r²SCAN+rVV10 run on atomic F on the bare (001) surface of monoclinic HfO2, coverage of 0.95 × 10¹⁴ cm⁻² (remark: the surface is metastable, as it has a lower form; a bond of the surface opens) finished: slab deformation energy = 2.23 eV, adsorbate-surface interaction energy relative to the deformed fragments = -6.10 eV, non-local dispersion part of the adsorption energy = -0.11 eV, change in zero-point vibrational energy on adsorption = 0.06 eV, maximum harmonic frequency of the adsorbate = 489 cm⁻¹
r²SCAN+rVV10 run on CF3COOH adsorbed on the clean Ru(0001) surface, 0.99 intact molecules per nm² finished: slab deformation energy = 0.08 eV, ΔE_def of the adsorbate = 2.86 eV, adsorbate-surface interaction energy relative to the deformed fragments = -4.35 eV, non-local dispersion part of the adsorption energy = -0.48 eV
r²SCAN+rVV10 run on SiCl4 adsorbed on the hydroxylated monoclinic ZrO2 (-111) surface (4.5 bridging OH/nm²), 0.75 intact molecules per nm² (remark: partly dissociated, with a bond stretched by over 18%; a bond of the surface opens) finished: slab deformation energy = 2.48 eV, ΔE_def of the adsorbate = 4.28 eV, adsorbate-surface interaction energy relative to the deformed fragments = -9.03 eV, non-local dispersion part of the adsorption energy = -0.56 eV, change in zero-point vibrational energy on adsorption = 0.03 eV, maximum harmonic frequency of the adsorbate = 704 cm⁻¹
r²SCAN+rVV10 run on Si2H6 on alpha-cristobalite SiO2(101) bearing 4.9 surface Si-CH3 groups per nm², 0.61 intact molecules per nm² finished: slab deformation energy = 0.02 eV, ΔE_def of the adsorbate = 0.00 eV, adsorbate-surface interaction energy relative to the deformed fragments = -0.28 eV, non-local dispersion part of the adsorption energy = -0.22 eV
r²SCAN+rVV10 run on acetone adsorbed on W(110), with half a layer of O in threefold hollows (2×1), coverage 0.88 per nm², intact finished: slab deformation energy = 0.11 eV, ΔE_def of the adsorbate = 0.16 eV, adsorbate-surface interaction energy relative to the deformed fragments = -1.52 eV, non-local dispersion part of the adsorption energy = -0.40 eV
r²SCAN+rVV10 run on PH3 adsorbed on the clean Ni(111) surface, 1.20 intact molecules per nm² (remark: at best metastable, as a reacted form is lower in r2SCAN+rVV10) finished: slab deformation energy = 0.11 eV, ΔE_def of the adsorbate = 0.41 eV, adsorbate-surface interaction energy relative to the deformed fragments = -2.16 eV, non-local dispersion part of the adsorption energy = -0.27 eV, change in zero-point vibrational energy on adsorption = 0.03 eV, maximum harmonic frequency of the adsorbate = 2356 cm⁻¹
r²SCAN+rVV10 run on (benzene)(1,3-cyclohexadiene)ruthenium adsorbed on bare Cu2O(111), 0.81 intact molecules per nm² (remark: partly dissociated, with a bond stretched by over 18%) finished: slab deformation energy = 0.90 eV, ΔE_def of the adsorbate = 2.71 eV, adsorbate-surface interaction energy relative to the deformed fragments = -5.13 eV, non-local dispersion part of the adsorption energy = -0.87 eV
r²SCAN+rVV10 run on NiCp2 adsorbed on β-Si3N4(0001) with 6.0 NH2 and 6.0 NH per nm², 0.67 intact molecules per nm² finished: slab deformation energy = 0.01 eV, ΔE_def of the adsorbate = 0.00 eV, adsorbate-surface interaction energy relative to the deformed fragments = -0.53 eV, non-local dispersion part of the adsorption energy = -0.37 eV